Computed values

[r2SCAN+rVV10] (101) surface of α-cristobalite SiO₂ with 4.9 Q³ silanols/nm², band of the antisymmetric C-H stretch of CH3 bonded to C (2 modes per cell) at the reacting site after the step O-SiMe3* + ZnEt2 → O-ZnEt* + SiMe3Et (earlier: SiMe3(NMe2) binds at O-H and loses NMe2 as HNMe2), 1.6 nm² cell (remark: not checked against measurements; the product may have lower forms): IR band intensity per simulation cell (electric field along the surface normal) = 19 km/mol